Relaxed structures from a DFT study of Ge on Zr's site next to Nb on Zr's site in ZrO2 (P21/c)

They can include metastable forms, forms that only their symmetry keeps from distorting, and reference structures, such as a clean host or a free molecule. Many lattices were held, and may come from another functional. Learned potentials proposed many of the starting structures, and made any amorphous part.

A supercell with the defect (1 Ge, 1 Nb, 96 O and 46 Zr atoms, charge -2, net moment 1 μB), relaxed in HSE06:
144
Lattice="-4.2917 -10.4497 -5.2508 4.2917 -10.4497 5.2508 -11.1685 5.2249 5.2802" pbc="T T T"
Zr -3.38 -10.227 -3.724
O -4.935 -9.11 -2.73
O -4.474 -11.782 -2.491
O -4.491 -6.576 -2.489
O -2.608 -14.761 -1.84
O -2.608 -9.551 -1.836
O -7.76 -9.544 -1.833
O -2.633 -4.317 -1.836
Zr -6.054 -10.673 -1.519
Zr -6.06 -5.453 -1.517
Zr -3.807 -13.274 -1.089
Zr -8.974 -8.074 -1.085
Zr -3.811 -8.066 -1.09
O -2.111 -17.379 -0.781
O -2.094 -12.164 -0.798
O -7.264 -12.146 -0.766
O -7.259 -6.961 -0.782
O -12.405 -6.949 -0.781
O -2.109 -6.944 -0.796
O -0.232 -9.18 -0.154
O -0.195 -19.634 -0.126
O -5.393 -14.363 -0.12
O -0.226 -14.4 -0.116
O -10.548 -9.184 -0.081
O -5.367 -9.189 -0.096
O -10.549 -3.962 -0.11
O -5.386 -3.978 -0.115
O -0.22 -3.964 -0.126
O -4.907 -11.7 0.132
O -10.077 -6.497 0.127
O -4.926 -6.505 0.136
O -4.803 -1.406 0.294
O -3.038 -13.989 0.783
O -3.067 -8.762 0.814
O -8.22 -8.74 0.808
O -3.009 -3.556 0.788
O -13.35 -3.499 0.827
O -8.21 -3.527 0.808
Zr -1.337 -18.073 1.102
Zr -6.481 -12.818 1.113
Zr -1.322 -12.819 1.108
Zr -11.643 -7.617 1.117
Zr -6.501 -7.617 1.111
Zr -1.325 -7.607 1.115
Zr -11.646 -2.381 1.124
Zr -6.471 -2.374 1.101
Zr -1.348 -2.392 1.1
Zr -4.24 -15.444 1.527
Zr 0.894 -15.436 1.54
Nb -4.284 -10.203 1.538
Zr 0.882 -10.242 1.55
Zr -9.4 -5 1.528
Zr -4.236 -4.993 1.523
Zr 0.898 -5.002 1.537
Zr -4.254 0.214 1.519
Zr -9.412 -10.231 1.561
O -2.548 -16.601 1.847
O -2.619 -11.392 1.801
O -12.836 -6.116 1.845
O -7.69 -6.122 1.845
O -7.716 -11.354 1.86
O -2.543 -6.132 1.852
O -7.693 -0.896 1.856
O -2.512 -0.912 1.862
O -0.502 -8.957 2.427
O -0.71 -14.375 2.512
O -5.816 -14.339 2.505
O -10.975 -9.101 2.536
O -5.907 -9.101 2.498
O -10.959 -3.88 2.513
O -5.807 -3.879 2.512
O -0.657 -3.863 2.512
O -0.042 -11.917 2.592
O -5.838 1.322 2.575
O -5.381 -11.801 2.746
O -10.503 -6.573 2.744
O -5.358 -17.042 2.754
O -10.524 -11.788 2.788
O -5.364 -6.568 2.764
O -0.202 -6.497 2.773
O -10.524 -1.34 2.775
O -5.38 -1.335 2.817
O -8.63 -14.778 3.446
O -3.502 -14.813 3.436
O -3.732 -9.672 3.388
O -8.65 -9.561 3.449
O 1.706 -9.564 3.418
O -8.634 -4.33 3.428
O -3.486 -4.323 3.434
O -8.646 0.895 3.437
Ge -2.077 -10.726 3.63
Zr -6.92 -15.903 3.724
Zr -6.916 -10.662 3.731
Zr -12.065 -5.447 3.742
Zr -6.927 -5.439 3.737
Zr -1.767 -5.44 3.745
Zr -12.086 -10.674 3.767
Zr -12.098 -0.212 3.751
Zr -6.928 -0.222 3.758
Zr 0.43 -13.224 4.145
Zr -9.824 -13.277 4.178
Zr -4.681 -13.296 4.166
Zr -9.837 -8.051 4.174
Zr 0.468 -8.093 4.161
Zr -4.705 -8.043 4.168
Zr -9.835 -2.843 4.179
Zr -4.68 -2.829 4.171
Zr -9.833 2.388 4.176
O -2.952 -6.99 4.439
O -8.117 -12.162 4.483
O -2.992 -12.23 4.474
O 2.204 -12.173 4.454
O -8.11 -6.946 4.467
O -8.133 -1.713 4.487
O -6.24 -3.955 5.14
O -6.256 -9.175 5.151
O -0.97 -9.02 5.325
O -10.932 -6.477 5.334
O -10.937 -11.713 5.409
O -5.792 -11.716 5.392
O -5.787 -6.491 5.39
O -0.646 -6.427 5.377
O -10.944 -1.271 5.41
O -5.804 -1.272 5.417
O -10.933 3.951 5.408
O 1.368 -8.823 6.02
O -3.914 -8.736 6.049
O -9.048 -3.526 6.044
O -9.069 -8.721 6.069
O -3.913 -3.495 6.065
O -9.062 1.718 6.069
Zr -7.359 -7.608 6.377
Zr -2.165 -7.649 6.358
Zr -7.373 -2.399 6.378
Zr -5.103 -10.226 6.793
Zr -5.095 -5 6.797
O -8.557 -11.336 7.107
O -8.499 -6.091 7.092
O -3.392 -6.1 7.085
O -8.558 -0.9 7.119
O -6.68 -9.103 7.776
O -6.658 -3.873 7.777
O -6.197 -6.571 8.028
Zr -7.78 -5.448 9.003
